Within HSE06, Ti2Sn (space group I4/mmm) (+1.2% shear strain between [001] and [100]) is found to have a computed electronic band gap of 0.00 eV.
AsB4N2P (space group Pmm2) was studied in HSE06 (remark: doubtful: it includes the strain energy of another functional's geometry), where its ΔH_f equals -0.11 eV per atom.